Simulation summary

Hf3ZrO8 in P-4m2 by PBEsol => theoretical band gap 4.33 eV
Ge$_2$MnTe$_4$ in R-3m, No. 166, (0001) plane strained biaxially by +1.5% by rev-vdW-DF2 => theoretical band gap 0.00 eV